Calculated properties

L10 iron platinum was studied in PET-OMat-S (machine-learned potential) (remark: without LO-TO splitting), where its top zone-centre optical mode equals 219 cm^-1.
Within PET-OMat-S (machine-learned potential), MgSc₂Sn in P4/mmm (remark: without LO-TO splitting) is found to have a top zone-centre optical mode of 260 cm^-1.
Ba2LaRuO6 in P-1 was studied in DFT (r2SCAN) (remark: not the ground state; without LO-TO splitting), where its top zone-centre optical mode equals 739 cm^-1.
Sn4STe3 in R-3m (-1% uniaxial strain along [11-20]) was studied in DFT (r2SCAN) (remark: without LO-TO splitting), where its top zone-centre optical mode equals 182 cm^-1.